Calculated properties

| crystal | system | method | shortest Zn-Rh distance [Å] | Bader charge of the Zn solute [e] | expansion normal to the boundary, relative to the clean one [Å] |
|---|---|---|---|---|---|
| Zn-decorated Σ3(111)/[1-10] coherent twin GB in fcc-Rh | substituting for Rh, 3.2 solute atoms per nm² | r2SCAN | 2.68 | 0.50 | 0.00 |